First-principles data

compound	symmetry	system	theory	remark	result
BaSr2O3	Immm	-	rigid-ion Morse (force field)	-	lowest optical phonon at the zone centre (negative if imaginary) -95.01 cm⁻¹
Hg4STe3	Pmm2, no. 25	-	Stillinger-Weber (force field)	-	lowest optical phonon at the zone centre (negative if imaginary) 40.18 cm⁻¹
Ca2N4SeSr6	R3m, no. 160	under biaxial strain of +1.6% in the (0001) plane, other dimensions fixed	r2SCAN	-	lowest optical phonon at the zone centre (negative if imaginary) 61.90 cm⁻¹
C54 TiGe2	Fddd	-	HSE03	-	lowest optical phonon at the zone centre (negative if imaginary) 94.67 cm⁻¹
MnTeF	P3m1	-	rVV10	not the ground state	lowest optical phonon at the zone centre (negative if imaginary) 104.2 cm⁻¹
ScIn5N6	P3m1	-	r2SCAN	-	lowest optical phonon at the zone centre (negative if imaginary) 49.41 cm⁻¹; mean lattice thermal conductivity at 300 K 63.47 W/(m K); lattice thermal conductivity across the c axis at 300 K 76.49 W/(m K); mean lattice thermal conductivity at 300 K with a single isotope of each element 63.93 W/(m K)
Pt5Cd	P4/mmm	-	PBEsol	-	lowest optical phonon at the zone centre (negative if imaginary) 46.98 cm⁻¹
In2AlPSb2	Cm	at 1 GPa	PET-OMat-S (machine-learned potential)	-	lowest optical phonon at the zone centre (negative if imaginary) 48.56 cm⁻¹